## TiO2 (titanium dioxide) (P42/mnm), decohesion between adjacent (111) planes, rutile-type structure, a corrugated cut whose sides interlock by 0.24 Å, with O outermost on both sides
DFT (r2SCAN) results
longitudinal elastic constant normal to the plane: 462 GPa